Calculated properties

YCuSi (P63/mmc) | DFT (PBEsol) | shear elastic modulus: 62 GPa | Young modulus: 156 GPa
SrBON (R-3c) | r2SCAN meta-GGA | high-frequency dielectric constant: 3.58 | frequency of the softest optical mode at the Brillouin-zone center: 10 1/cm | maximum zone-center phonon frequency with LO-TO splitting: 1390 1/cm | mean infrared-active phonon frequency: 10 1/cm
LiPd6Te (I4/mmm) | phonons alone in PBEsol, at 300 K | 300 K mean free path of conduction electrons: 12.5 nm
Gd3SbO3 (C2/m) | r2SCAN meta-GGA | κ-weighted median phonon MFP (r2SCAN, BTE, 300 K): 23.6 nm | four-phonon scattering rate of heat-carrying phonons normalized to their total rate at 300 K (Boltzmann equation, r2SCAN functional): 11.1 %
MgCdGe2P4 (I-4) | HSE06 hybrid DFT | V/N: 22.2 Å^3/atom
Hf4CO (P2/m) | r2SCAN meta-GGA | ρ: 13.09 g/cm^3 | formation energy ΔEcp relative to the most competing phases: 64 meV atom⁻¹ | cohesive energy: 7.34 eV atom⁻¹ | electronic DOS g(EF): 0.40 per eV per atom
alpha-V3S | r2SCAN meta-GGA | B0: 213 GPa
CsErCdTe3 (010) (Cmcm) | r²SCAN+rVV10 (remark: may be polar) | surface energy σ: 0.64 J m⁻²
Al4GeSb2Te (I-42m) | strained cells' levels (r²SCAN, without spin-orbit coupling) | hole deformation potential Ξh: 1.9 eV
SrLaMgRuO6 (Pc) | HSE06, on the structure from r²SCAN, of the electrons alone, at long wavelengths | refractive index anisotropy (Δn): 0.023 | n: 2.206
SrSn3Se4 (Pm) | optB86b-vdW | ρ: 5.58 g/cm^3 | formation energy ΔEcp relative to the most competing phases: 12 meV atom⁻¹ | electronic DOS g(EF): 0.00 per eV per atom
Sc3MgRh2 (P4/mmm) | r2SCAN meta-GGA | shear elastic modulus: 40 GPa | Young modulus: 103 GPa
Ba2EuCu3O7 (Pmmm) | r2SCAN meta-GGA | V/N: 13.4 Å^3/atom
Y4GeSe3 (I4/mmm) | r²SCAN, for the best-conducting or the mean polarisation (remark: above a zero of ε1 at 1.47 eV that is too damped to count) | lowest plasmon energy for the most conductive or the average polarisation: 16.50 eV
beta-Nb2N (P-31m) | G0W0 from r²SCAN | reduction in band dispersion at EF by G₀W₀ corrections to r²SCAN: 0.00 % | occupied bandwidth from G₀W₀ on top of r²SCAN: 7.89 eV | quasiparticle residue ZF at the Fermi surface in G₀W₀ starting from r2SCAN: 0.719
MgBe2Se3 (Cmc21) | r2SCAN meta-GGA | electron effective mass m*: 0.50 m0
Cu2BeSnSe4 (I-4), temperature: 300, grain: 20, mass of: Sn, mass: 64.0 | Boltzmann equation in r²SCAN+rVV10, with Sn's mass set to 64 | average lattice thermal conductivity at 300 K (BTE, r2SCAN) with the atomic mass of one element changed: 6.39 W/m·K | lattice thermal conductivity along the most conductive direction at 300 K (BTE, r2SCAN, atomic mass of one element changed): 6.41 W/m·K | lattice thermal conductivity along the least conductive direction at 300 K (BTE, r2SCAN, one element's atomic mass modified): 6.35 W/m·K | lattice thermal conductivity anisotropy κ_max/κ_min at 300 K with one element's mass changed (BTE, r2SCAN): 1.01 | isotopically pure average lattice thermal conductivity at 300 K (r2SCAN, BTE, one element's mass changed): 6.48 W/m·K | mean relative phonon linewidth at 300 K (BTE, r2SCAN, one element's mass changed): 1.67 %
SrCa3O4 (Pm-3m) | r2SCAN meta-GGA | ρ: 3.84 g/cm^3 | formation energy ΔEcp relative to the most competing phases: 45 meV atom⁻¹ | cohesive energy: 5.54 eV atom⁻¹
Pr2SiO4(CN2) (P-1) | r2SCAN meta-GGA | enthalpy of formation: -2.54 eV atom⁻¹
LiYB12 (Fm-3m) | r2SCAN meta-GGA | ρ: 2.70 g/cm^3 | formation energy ΔEcp relative to the most competing phases: 28 meV atom⁻¹ | cohesive energy: 6.01 eV atom⁻¹ | electronic DOS g(EF): 0.04 per eV per atom
Na2CuP (Cmcm) | r²SCAN+rVV10 | frequency of the softest optical mode at the Brillouin-zone center: 109 1/cm | maximum zone-center phonon frequency with LO-TO splitting: 400 1/cm
perovskite CaHfO3 | r²SCANh | static relative permittivity: 28.1
AgAlTe2 (I-42d) | PBEsol, with HSE06's band energies | τm (holes): 58 fs | hole mobility μh along the tetragonal, trigonal or hexagonal c axis: 260 cm²/(V s) | hole mobility μh along the most favorable axis, calculated with full matrix elements: 260 cm²/(V s) | magnitude of the Seebeck coefficient at a hole concentration of 10¹⁸ cm⁻³ in that model: 380 uV/K | density of states effective mass m*d of holes from HSE06 bands: 0.55 m0 | ab-plane electron mobility μe for tetragonal, trigonal or hexagonal symmetry: 1200 cm²/(V s)
Ho3Tl4 (R-3) | linear response in r²SCAN | λep (r2SCAN): 0.89